| formula | symmetry | case | theory | WF [eV] | measured |
|---|---|---|---|---|---|
| C54 TiSi2 | Fddd | (001) surface, 4.2 Å film | PBEsol | 4.0 | TiSi2 (Fddd): work function = 3.95 eV |